We ran RPBE-D3//r²SCAN+rVV10 on C₂H₄/Si(100)-(2×1)-H (one H bonded to each dimer atom) (coverage 0.85 per nm², reacted: C2H5 (with H from the surface, on Si)) (remark: not checked against measurements; other products may be lower) and found that its reactive adsorption energy from the gas (negative if exothermic) is -1.45 eV.
We ran RPBE-D3//r²SCAN+rVV10 on adsorbed XeF₂ on a dried amorphous SiO₂ surface having strained, exposed Si atoms and 1.4 free OH groups per nm² (coverage 0.69 per nm², reacted: split into XeF (on O) and F (on Si), 1 Xe-F bond opened) (remark: the same calculation in r2SCAN+rVV10 missed its lab check; one small patch, and a learned potential made the glass; the surface is metastable, as it has a lower form; other products may be lower) and found that its reactive adsorption energy from the gas (negative if exothermic) is -2.92 eV.
We ran r²SCAN+rVV10 on ClF3 adsorbed on bare monoclinic HfO2(-111) (coverage 0.76 per nm², reacted: split into FCl (on O) and 2 × F (on Hf), 2 Cl-F bonds opened) (remark: not checked against measurements; other products may be lower) and found that its reactive adsorption energy from the gas (negative if exothermic) is -3.89 eV.
We ran HSE06-D3//r²SCAN+rVV10 on SiBr4 adsorbed on bare α-Al2O3(0001) (coverage 0.73 per nm², reacted: split into SiBr3 (on Al and O) and Br (on Al), 1 Br-Si bond opened) (remark: not checked against measurements; other products may be lower) and found that its reactive adsorption energy from the gas (negative if exothermic) is -3.97 eV.